Calculated properties

Formula & System & Method & Remark & Average Ga nearest-neighbor distance [Å] & Magnitude of the Ga off-centring from the lattice site [Å] & Average bond length of the replaced host atom before doping [Å] \\
\hline
Ga-substituted InP (F-43m, In-site dopant fraction 6.25%, dopant concentration 1.2×10²¹ cm⁻³) & periodic array of neutral dopants, at the undoped r2SCAN+rVV10 lattice, site symmetry -43m & DFT (r2SCAN) & not checked against measurements & 2.404 & 0.00 & 2.549 \\